{"formula": "monoclinic Sr4Ca2SnGeSe8", "sg": "C2/m", "xc": "DFT (r2SCAN)", "min. Sn–1NN distance [Å]": 3.027, "longest Sn–X distance (X = first-shell neighbor) [Å]": 3.029}
{"formula": "tetragonal RbMnBi", "sg": "P4/nmm", "xc": "rev-vdW-DF2", "calculated bandgap [eV]": 0.48}
{"formula": "orthorhombic Ga2B4N3As3", "sg": "Amm2", "xc": "r2SCAN+D3(BJ)", "a-axis length [Å]": 6.843, "unit-cell edge length b [Å]": 3.179, "unit cell dimension c [Å]": 16.57, "ρ [g/cm3]": 4.140, "average distance from each atom to its closest neighbor [Å]": 1.707}
{"formula": "orthorhombic Na3AsS4", "sg": "Pmn2_1", "case": "lattice fixed to that of Ag3AsS4", "xc": "DFT-PBEsol", "calculated direct band gap [eV]": 1.640}